Computed values

HfNb3Co8 (space group R3m) by r2SCAN => G 88.0 GPa, elastic modulus 230 GPa, Poisson ratio 0.31, volumetric mass density 9.78 g cm⁻³, B 201 GPa, elastic anisotropy (universal index) 0.57
Ca2Pt2InGa3 (space group Cm) by r2SCAN => G 34.5 GPa, elastic modulus 89.2 GPa, Poisson ratio 0.29, volumetric mass density 8.26 g cm⁻³, B 66.6 GPa, elastic anisotropy (universal index) 1.1
BaGa2GeS6 (space group P1) by r2SCAN => G 18.4 GPa, elastic modulus 47.0 GPa, Poisson ratio 0.28, volumetric mass density 3.80 g cm⁻³, B 35.0 GPa, elastic anisotropy (universal index) 1.5 [experiment: BaGa2GeS6 (trigonal, R3): density = 3.89 g/cm³ (calculated from lattice parameters, X-ray)]
CsTlHg2Se4 (space group I222) by r2SCAN+rVV10 => G 8.9 GPa, elastic modulus 23.0 GPa, Poisson ratio 0.29, volumetric mass density 6.55 g cm⁻³, B 16.8 GPa, elastic anisotropy (universal index) 0.98
CaSc2HfS6 (space group R3) by r2SCAN => G 33.7 GPa, elastic modulus 88.6 GPa, Poisson ratio 0.31, volumetric mass density 3.74 g cm⁻³, B 79.2 GPa, elastic anisotropy (universal index) 0.18
SrAg2InF8 (space group P-1) by r2SCAN => G 20.4 GPa, elastic modulus 54.9 GPa, Poisson ratio 0.35, volumetric mass density 5.56 g cm⁻³, B 53.8 GPa, elastic anisotropy (universal index) 2.8
Zr4SnC2Bi (space group P-6m2) by r2SCAN => G 72.6 GPa, elastic modulus 184 GPa, Poisson ratio 0.26, volumetric mass density 8.05 g cm⁻³, B 130 GPa, elastic anisotropy (universal index) 0.06
Rb3AsO4 (space group Pnma) by r2SCAN => G 16.0 GPa, elastic modulus 41.7 GPa, Poisson ratio 0.30, volumetric mass density 4.02 g cm⁻³, B 35.1 GPa, elastic anisotropy (universal index) 0.19